DFT results

tetragonal KMgBi (space group P4/nmm) by r2SCAN → density 4.48 g/cm³, energy above competing phases -148 meV/atom, cohesive energy 2.24 eV/atom
cubic Mg4Rh7Sb6 (space group Im-3m) by r2SCAN+rVV10 → density 8.45 g/cm³, cohesive energy 4.39 eV/atom, states at Fermi level 0.256 per eV per atom
B20 osmium monosilicide by r2SCAN → density 13.47 g/cm³, cohesive energy 6.77 eV/atom [lab value: density 13.71 g/cm³ (FeSi type)]
triclinic Cd4AlCrO(BF4)4F11 (space group P1) by r2SCAN+rVV10 → density 4.11 g/cm³, energy above competing phases 68 meV/atom, cohesive energy 4.50 eV/atom